Computed values

Q: What does r²SCAN molecular dynamics give for the recoil ejection of Mo from the surface of initially bare Mo(100), then modified (added S: 2.5 per nm²) (kick along the outward normal to the Mo atom, which has 9 Mo-Mo and 1 Mo-S bonds to the surface and lies 0.98 Å below the highest atom, 0.79 nm² cell at 0 K) (remark: this method missed its lab check on differences between elements' cohesive energies; from the kinematics of one elastic head-on hit from behind, so not a sputtering threshold)?
A: The minimum He ion energy to give the threshold recoil is 44.6 eV, the minimum Ne ion energy to give the threshold recoil is 11.9 eV, the minimum Ar ion energy to give the threshold recoil is 8.27 eV, the minimum Kr ion energy to give the threshold recoil is 6.89 eV, the minimum Xe ion energy to give the threshold recoil is 7.03 eV and the minimum electron energy to give the threshold recoil is 243 keV.